Simulation summary

Task: estimate the SevenNet-l3i5+D3(BJ) (machine-learned potential) result for NaAcSbH (P-6m2) (uniaxially strained by -1% along [0001]).
Answer: lowest zone-center optical phonon frequency (negative if imaginary) -36.96 cm-1

Task: estimate the rVV10 result for tetradymite-type Hf2PTe2.
Answer: lowest zone-center optical phonon frequency (negative if imaginary) 64.19 cm-1